Calculated properties

We ran PBE+D3(BJ) on monoclinic zinc tin oxide (ZnSn5O6) (space group Cm) and found that its average distance from the Zn site to its 4 nearest neighbors is 2.019 angstrom.
We ran DFT-PBEsol on tetragonal tungsten digermanide (space group I4/mmm) (+1.5% [100]/[001] shear strain) and found that its N(E) within ~0.2 eV of EF is 0.283 states/eV per atom, its average Fermi velocity is 4.671 10⁵ m/s, its E(ε) − E(0) is 1.537 meV atom⁻¹ and its shearing stress (τ) is 2.254 GPa.
When a sheet of Pb2Sn2I7Br (+4% biaxial strain in its plane) is calculated with DFT-HSE06, the calculated band-gap energy is 2.63 eV.
When a sheet of ZrVS4 is calculated with r²SCAN+rVV10, the magnetic moment is 0.17 Bohr magnetons per atom.